First-principles data

Calculations on the reaction cyclo[CH2CH2CH2CHCHCH]* → chd* + H* on Si/Ti-terminated C54-TiSi2(131) (axes a < b < c) (chd: 1,3-cyclohexadiene) with r²SCAN+rVV10//rev-vdW-DF2 (remark: the same calculation in rev-vdW-DF2 missed its lab check) yield an energy barrier for the surface reaction from the adsorbed initial state of 0.40 eV.